{"formula": "Ba2NF", "sg": "R-3m", "xc": "DD-r2SCANH", "calculated band gap [eV]": 2.35}
{"formula": "NiPd5", "sg": "Cmmm", "xc": "LDA", "density of states within about 0.2 eV of the Fermi level [states/eV per atom]": 1.923, "spin polarisation near the Fermi level [%]": -42.59, "largest spin moment on one atom [μB]": 0.842}
{"formula": "ordered In0.25Ga0.5Al0.25P", "sg": "P3m1", "case": "keeping the InGa2AlAs4 lattice", "xc": "r²SCAN", "lowest optical phonon at the zone centre (negative if imaginary) [cm⁻¹]": 57.92}
{"formula": "TaNb2Au6", "sg": "R-3m", "case": "external pressure of 8 GPa", "xc": "GGA-PBEsol", "density of states within about 0.2 eV of the Fermi level [states/eV per atom]": 0.283}
{"formula": "Ba2Bi2O7", "sg": "Imma", "xc": "HSE", "calculated smallest direct gap [eV]": 1.809}
{"formula": "Ti5Pb", "sg": "Cmmm", "xc": "r2SCAN+SOC", "formation energy [eV per atom]": -0.09}
{"formula": "zinc-blende CdTe", "sg": "F-43m", "case": "+4.5% shear strain between [001] and [110]", "xc": "optB88-vdW", "energy relative to the unstrained cell [meV/atom]": 3.838, "shear stress [GPa]": 0.747}
{"formula": "Ga2AlAs3", "sg": "P3m1", "case": "at 2 GPa", "xc": "HSE12s", "calculated band gap [eV]": 1.98}
{"formula": "YRh3Ga2", "sg": "P6/mmm", "xc": "r²SCAN", "Drude plasma energy (mean over directions) [eV]": 4.968, "Drude plasma energy (in the basal plane) [eV]": 2.907, "Drude plasma energy (along c) [eV]": 7.559, "resistivity times mean free path, ρλ (mean over directions) [10⁻¹⁶ Ω m²]": 12.99, "resistivity times mean free path, ρλ (in the basal plane) [10⁻¹⁶ Ω m²]": 26.72, "resistivity times mean free path, ρλ (along c) [10⁻¹⁶ Ω m²]": 6.405}
{"formula": "alpha-cristobalite GeO2", "case": "+3% biaxial strain parallel to (110)", "xc": "r2SCAN+D3(BJ)-ATM", "energy relative to the unstrained cell [meV/atom]": 3.573, "mean in-plane stress, positive in tension [GPa]": 1.310}
{"formula": "MgHg2Zn3Te6", "sg": "P3m1", "case": "-3.6% strain applied along the [0001] axis", "xc": "vdW-DF3-opt1", "energy relative to the unstrained cell [meV/atom]": 8.977, "uniaxial stress, positive in tension [GPa]": -2.402}
{"formula": "NaCd2GaSe4", "sg": "I-42m", "xc": "r²SCAN", "hole mass (harmonic mean over directions) [m_e]": 0.377, "highest zone-centre vibration of the computed cell [cm⁻¹]": 245.8}
{"formula": "Na2PdH6", "sg": "Fm-3m", "case": "+3% uniaxial strain along [001]", "xc": "LDA", "mean electronic relative permittivity": 3.615, "long-wavelength refractive index (mean over directions)": 1.901, "birefringence (extraordinary less ordinary index)": -0.003}
{"formula": "Cu2ZnY2Se5", "sg": "Cm", "xc": "r²SCAN", "density [g/cm³]": 5.116, "mean distance to the nearest neighbour [Å]": 2.496, "lattice constant a [Å]": 20.22, "lattice constant b [Å]": 4.234, "lattice constant c [Å]": 5.934, "β of the conventional cell [°]": 102.1}
{"formula": "AgIrS2", "sg": "R3m", "case": "keeping the KIrS2 lattice", "xc": "HSE", "calculated band gap [eV]": 1.12}
{"formula": "AgAsCO", "sg": "P2_1/m", "xc": "DSH", "calculated band gap [eV]": 2.86}
{"formula": "AgRhSe2", "sg": "R-3m", "xc": "LDA", "formation energy [eV per atom]": -0.17}
{"formula": "CsAuTeSe2", "sg": "C2/c", "xc": "PBEsol+D3(BJ)", "volume [Å³ per atom]": 29.3}
{"formula": "HgGa4P4Se", "sg": "R3m", "case": "+1.5% biaxial strain parallel to (0001)", "xc": "HSE", "calculated smallest direct gap [eV]": 1.595, "energy relative to the unstrained cell [meV/atom]": 5.007, "mean in-plane stress, positive in tension [GPa]": 2.390}
{"formula": "LiAu2SbS4", "sg": "I-4", "xc": "HSE", "mean electron effective mass [electron masses]": 0.18}
{"formula": "Mo3Cu", "sg": "Immm", "case": "on the lattice of Mo3Ag", "xc": "r²SCAN", "density of states within about 0.2 eV of the Fermi level [states/eV per atom]": 0.796, "mean Fermi velocity [10⁵ m/s]": 4.021, "Drude plasma energy (mean over directions) [eV]": 5.088, "resistivity times mean free path, ρλ (mean over directions) [10⁻¹⁶ Ω m²]": 9.118}
{"formula": "TaNiSi", "sg": "F-43m", "xc": "HSE12s", "remark": "without LO-TO splitting", "highest zone-center phonon frequency [cm⁻¹]": 314}
{"formula": "HfIrCo4", "sg": "F-43m", "xc": "SevenNet-l3i5 (machine-learned potential)", "remark": "without LO-TO splitting", "highest zone-center phonon frequency [cm⁻¹]": 378}
{"formula": "GaSb3STe5", "sg": "R3m", "xc": "r²SCAN", "density of states within about 0.2 eV of the Fermi level [states/eV per atom]": 0.111}
{"formula": "ordered SnS0.5Se1.5", "sg": "C2", "xc": "r2SCAN+D3(BJ)-ATM", "hole mass (harmonic mean over directions) [m_e]": 0.476}
{"formula": "In2Ga3P3Bi2", "sg": "R3m", "xc": "r²SCAN", "formation energy [eV per atom]": -0.16}
{"formula": "ordered Cs0.5Rb0.5ZnBi", "sg": "P-3m1", "xc": "PET-OMat-S (machine-learned potential)", "volume [Å³ per atom]": 39.8}
{"formula": "Na2ZnO2", "sg": "I4/mmm", "xc": "r²SCAN", "mean electron effective mass [electron masses]": 0.53}
{"formula": "RbK3Na4S4", "sg": "I4mm", "case": "+3.6% shear strain between [100] and [001]", "xc": "HSE", "calculated band gap [eV]": 3.48}
{"formula": "Mn2CoSn", "sg": "F-43m", "case": "+2.4% strain applied along the [111] axis", "xc": "MACE-MPA-0 (machine-learned potential)", "energy relative to the unstrained cell [meV/atom]": 5.519, "uniaxial stress, positive in tension [GPa]": 5.172}
{"formula": "VPb2Br6", "sg": "C2/m", "case": "keeping the VPb2I6 lattice", "xc": "LDA+U", "net magnetic moment [μB per atom]": 0.33}
{"formula": "Be6ZnS2Se5", "sg": "R3m", "xc": "PET-OMAD-S (machine-learned potential)", "remark": "without LO-TO splitting", "highest zone-center phonon frequency [cm⁻¹]": 608}